Calculated properties

the reaction SiH4* + F* → SiH3* + HF* on the Mo(111) surface was studied in rev-vdW-DF2 (remark: not checked against measurements), where its reaction energy E_rxn, non-interacting separate adsorbates equals -0.30 eV.
the reaction SiN(C(CH3)(NCH3))(CH3)* → Me-amd* + Si* on Si-terminated NiSi2(111) (Me-amd: N,N'-dimethylacetamidinate) was studied in optB88-vdW//rev-vdW-DF2 (remark: not checked against measurements), where its reaction energy E_rxn, non-interacting separate adsorbates equals -0.40 eV.
Within ωB97M-V//r²SCAN+rVV10, the reaction OH* + imidazole → N2C3H3* + H2O on amorphous HfO2 surface bearing 6.7 OH groups per nm² (surface cell area 1.19 nm²) (remark: not checked against measurements; one patch of a glass that a learned potential made) is found to have an adsorbed-product state energy with respect to the isolated reactants of -0.99 eV and a reaction energy from the separated reactants to the separated products, with the surface annealed of 0.43 eV.
Within RPBE//rev-vdW-DF2, scission of chemisorbed CH3NH into adsorbed CH3N and adsorbed H on CsCl-type RuSi(110) with Ru/Si termination (remark: not checked against measurements) is found to have a reaction energy E_rxn, non-interacting separate adsorbates of 0.06 eV.